First-principles data

Q: What does r2SCAN give for Cu2ZnHg3B2Se8 (C2, monoclinic)?
A: The mean atomic volume is 21.7 Å3/atom.